DFT results

DFT-LDA predicts that Ag2SiTeSe2 (space group Cmc21) has an electron effective mass m* of 0.08 m0.

DFT-LDA predicts that ZrTiSe2S2 (space group P21/m) (SL with (m, n) = (2, 2)) has an atomic volume of 20.6 Å3/atom.

r2SCAN meta-GGA predicts that ZrTaC2 (space group P-3m1) (SL with (m, n) = (3, 3)) has an atomic volume of 12.0 Å3/atom.

r2SCAN meta-GGA gives Pd2AlGa (space group P4/mmm) (1 + 1 superlattice) a bulk modulus B0 of 163 GPa.

SevenNet-0 (machine-learned potential) gives ZrVCN (space group Pmma) a bulk modulus B0 of 276 GPa.

HSE06+D3 predicts that a nanosheet of NbS2H (two monolayers stacked with a 180° twist, sulfur above niobium) has an ionisation energy of 6.83 eV.

r2SCAN meta-GGA gives Na2RhSbSe4 (space group P2/m) (SL with (m, n) = (1, 1)) an average nearest-neighbor distance around Rh (CN = 6) of 2.578 Å and an average nearest-neighbor distance around Sb (CN = 6) of 2.833 Å.

r2SCAN meta-GGA gives In2SeS (space group P4/mmm) (SL with (m, n) = (1, 1)) an atomic volume of 23.8 Å3/atom.

SevenNet-l3i5 (machine-learned potential) gives CsAg2IBrCl (space group Amm2) (SL with (m, n) = (1, 1)) an atomic volume of 39.2 Å3/atom.

r2SCAN meta-GGA predicts that Pb2SeS (space group R-3m) (SL with (m, n) = (2, 2)) has a bulk modulus B0 of 55 GPa.

MACE-MPA-0+D3(BJ) (machine-learned potential) predicts that BaSr2TeSe2 (space group Cc) has a bulk modulus B0 of 39 GPa.

HSE06 hybrid DFT predicts that Ba4Hg3Ga (space group Pmm2) has a calculated bandgap of 0.00 eV.